DFT results

r2SCAN on HSE06 geometries run on Si (silicon), Nb interstitial defect (Nbᵢ), charge +1, spin 1, about C3v symmetry, nucleus: Nb with 10 Si at 2.44 to 2.81 Å, part of the defect and with the most spin (remark: not checked against measurements; sensitive to the k-mesh) finished: eQV_zz/h of the ⁹³Nb nucleus = 20.3 MHz